Computed values

According to G0W0@ωB97X-D3(BJ)//ωB97X-D3(BJ), gaseous BCl2(Me-amd) (name: dichloro(N,N'-dimethylacetamidinato)borane) has a binding energy of occupied level 13 (counted from the highest, with levels of like energy grouped) of 16.5 eV, a binding energy of occupied level 14 (counted from the highest, with levels of like energy grouped) of 17.5 eV, a binding energy of occupied level 15 (counted from the highest, with levels of like energy grouped) of 17.7 eV and a binding energy of occupied level 16 (counted from the highest, with levels of like energy grouped) of 19.0 eV.

At the G0W0@ωB97X-D3(BJ)//ωB97X-D3(BJ) level, gaseous TaCl4(NHtBu) (name: (tert-butylamido)tetrachlorotantalum) (remark: not checked against measurements) shows a binding energy of occupied level 13 (counted from the highest, with levels of like energy grouped) of 14.0 eV, a binding energy of occupied level 14 (counted from the highest, with levels of like energy grouped) of 14.3 eV, a binding energy of occupied level 15 (counted from the highest, with levels of like energy grouped) of 14.5 eV, a binding energy of occupied level 16 (counted from the highest, with levels of like energy grouped) of 15.2 eV, a binding energy of occupied level 17 (counted from the highest, with levels of like energy grouped) of 16.0 eV and a binding energy of occupied level 18 (counted from the highest, with levels of like energy grouped) of 16.3 eV.

According to G0W0@ωB97X-D3(BJ)//ωB97X-D3(BJ), gaseous AsH(vinyl) (name: hydrido(vinyl)arsenic) (remark: not checked against measurements) has a binding energy of occupied level 13 (counted from the highest, with levels of like energy grouped) of 24.6 eV.

According to G0W0@ωB97X-D3(BJ)//ωB97X-D3(BJ), gaseous MoCl4(OiPr) (name: tetrachloro(isopropoxo)molybdenum) (remark: not checked against measurements) has a binding energy of occupied level 13 (counted from the highest, with levels of like energy grouped) of 13.3 eV, a binding energy of occupied level 14 (counted from the highest, with levels of like energy grouped) of 13.7 eV, a binding energy of occupied level 15 (counted from the highest, with levels of like energy grouped) of 13.8 eV, a binding energy of occupied level 16 (counted from the highest, with levels of like energy grouped) of 13.9 eV, a binding energy of occupied level 17 (counted from the highest, with levels of like energy grouped) of 14.3 eV and a binding energy of occupied level 18 (counted from the highest, with levels of like energy grouped) of 14.4 eV.